With DFT-HSE06, we obtain for the tetragonal CaLaZn (110) surface [I4mm] (thickness t = 12.7 Å) a calculated E_gap of 0.00 eV.

With rev-vdW-DF2, we obtain for a two-dimensional (2D) nanosheet of monoclinic ZrSnSSe3 [Pm] (1-layer-thick film) (remark: doubtful) an E_vac − E_VBM of 6.12 eV.

Calculations on a neutral Al-on-Ir antisite in cubic MgIrRhAl [F-43m] (32-atom host supercell) with rev-vdW-DF2 yield a N(E) within ~0.4 eV of E_F of 0.229 states/eV per atom.

Calculations on Li at the Ag position in tetragonal Mg2Au2Ag [P4/mbm] (1 out of 8) with DFT-r2SCAN yield an a-axis length of 7.532 angstrom, a c of 3.247 angstrom, an average bond length at the dopant site (14 nearest neighbors) of 3.236 angstrom and a change in average atomic volume of 0.203 %.